Calculated properties

Task: estimate the SevenNet-l3i5+D3(BJ) (machine-learned potential) result for Cs₃MgCl₅ in I4/mcm, tetragonal.
Answer: heat of formation -2.1 eV atom⁻¹